| formula | space group | case | method | relative contribution of acoustic phonons to the resistivity for conduction electrons, to the nearest 5 per cent [%] | n-type density-of-states effective mass from HSE06 bands [m0] |
|---|---|---|---|---|---|
| tungsten diselenide (WSe2) | P-6m2, #187 | carriers: electrons | PBEsol, with HSE06's band energies | 35 | 0.90 |